First-principles data

## LaNi4Zn2 in I4/mmm, (100) surface, 9.3 Å film
HSE06 results
work function Φ: 3.85 eV

## hexagonal magnesium nickel silicide (Mg2NiSi) in P6_3/mmc, (10-10) slab, 7.1 Å film
r2SCAN+rVV10 results
work function Φ: 3.57 eV

## rhombohedral intermetallic MgY4Zn2Al in R-3m, (10-10) slab, 4.4 Å film
PBEsol results
work function Φ: 3.32 eV

## rhombohedral Ti2CSb in R-3m, (11-20) slab, 9.6 Å film
HISS results
work function Φ: 4.11 eV

## monoclinic indium aluminum antimonide (InAlSb2) in Cm, (010) slab, 8.4 Å film
r2SCAN+D3(BJ) results
work function Φ: 4.40 eV

## orthorhombic lithium ruthenium oxide (LiRuO3) in Pnma, (001) slab, 10.0 Å film
PBEsol results
work function Φ: 5.67 eV

## NiS2, (100) film, about 9 Å thick, with Se for the outermost S
HISS results
work function Φ: 5.23 eV

## trigonal strontium lanthanum zinc silicide (SrLaZn2Si2) in P-3m1, (11-20) slab, 4.2 Å film
r2SCAN+D4 results
work function Φ: 3.08 eV

## orthorhombic tantalum tungsten selenide (TaWSe4) in Pmma, sheet, 2 layers
rVV10 results
work function Φ: 5.45 eV

## hexagonal intermetallic MgPtSn in P-62m, (10-10) slab, 4.3 Å film
MS-PBEl results
remark: doubtful
work function Φ: 4.07 eV

## NaCl-type NdN, (110) slab, 3.5 Å film
PBEsol+SOC results
work function Φ: 1.72 eV

## Ta8Ru in I4/mmm, (110) surface, 13.8 Å film
rev-vdW-DF2 results
work function Φ: 5.01 eV

## Pd8Cu, (110) film, about 12 Å thick ({100} on the underlying cubic axes)
r2SCAN results
work function Φ: 5.08 eV

## Pd6Ag2B in Fm-3m, (111) surface, 13.9 Å film
HSE12s results
work function Φ: 4.71 eV

## monoclinic scandium vanadium carbide (Sc2VC2) in C2/c, (010) slab, 9.7 Å film
PBEsol results
work function Φ: 2.91 eV

## tetragonal intermetallic AgIn4 in I4/m, (100) slab, 6.9 Å film
WC results
work function Φ: 4.13 eV